Simulation summary

orthorhombic Ti3Mo2Pt in Cmmm was studied in PBEsol (remark: without LO-TO splitting), where its top zone-centre optical mode equals 324 cm-1.